Simulation summary

crystal, symmetry, method, remark, formation energy [eV/atom], expt.
CsGeSbI₆, P312, r2SCAN+D3(BJ), -, -0.9, -
VCo3Zn2, P4/mmm, PBEsol, -, -0.1, -
C15 SrPd₂, -, optB86b-vdW, -, -0.7, -
ordered Ba₀.₅Sr₀.₅IBr, Pmn2₁, r2SCAN+D3(BJ), doubtful: it includes the strain energy of another functional's geometry, -2.5, -
La₃BiS₃, C2/m, SevenNet-l3i5+D3(BJ) (machine-learned potential), -, -1.9, -
Y₂NiGa, P4/mmm, HSE06, doubtful: it includes the strain energy of another functional's geometry, -0.5, -
MgHg5S2Te4, P3m1, PBEsol+D3(BJ), doubtful: it includes the strain energy of another functional's geometry, -0.2, -
W₂TiSi₂C₅, R3m, PBEsol, -, 0.2, -
α-PbO2-type GeO₂, Pbcn, RPA@r2SCAN, -, -1.8, "GeO2 (hexagonal, P3121): formation enthalpy = -132.58 kcal/mol (298 K, fluorine bomb calorimetry)"
ordered ZnGeP₁.₅As₀.₅, C2, LDA, -, -0.1, -
ordered HgSe₀.₂₅S₀.₅Te₀.₂₅, Pm, SevenNet-l3i5+D3(BJ) (machine-learned potential), -, -0.2, -
Li₇O₂I₃, I4/mmm, r2SCAN, -, -1.7, -
Ba₂Al₃Sn, Pmm2, PBEsol, -, -0.4, -
SrPdCu₂, R3̄m, r2SCAN, -, -0.2, -
Al2BiSbO8, Immm, LDA, -, -2.3, -
ordered HfS₀.₅Se₀.₅Te, Imm2, vdW-DF3-opt1, -, -1.0, -
Ba2Pd, I4/mmm, r2SCAN-L, -, -0.4, -
ZrTa₂Nb₃, P4/mmm, r2SCAN, -, 0.1, -
Rb2SrPb2Se4, C2/m, LDA, doubtful: it includes the strain energy of another functional's geometry, -1.0, -
CaZnSi, P6₃/mmc, PET-OMAD-S (machine-learned potential), -, -0.5, -
V₄PdSi₅, P4/mmm, MS-B86bl, doubtful: it includes the strain energy of another functional's geometry, -0.2, -
Sn₂Se, P6₃/mmc, MACE-MPA-0 (machine-learned potential), -, -0.1, -
BaRa₃Pd₂O₆, C2, r2SCAN, -, -2.1, -
Ti₃Cu₂Zn, P4/mmm, r2SCAN, -, -0.1, -
TaAu₃Zn₂, P4/mmm, LDA, doubtful: it includes the strain energy of another functional's geometry, -0.2, -
Au₃Zn, I4/mmm, PBEsol, -, -0.1, -
Mo₆RuCo, Pm3̄, PET-OMat-S (machine-learned potential), -, 0.1, -
NbIrCoAl, F-43m, PBEsol, -, -0.5, -
SrLaAgIn, F4̄3m, PBEsol, -, -0.3, -
rutile TiO2, P42/mnm, RPA@r2SCAN, -, -3.2, "formation enthalpy = -945 kJ/mol (rutile, 298.15 K)"
Ru₂Si, Fm3̄m, r2SCAN+rVV10, -, -0.1, -
NiNbAl2, P4/mmm, r2SCAN, -, -0.4, -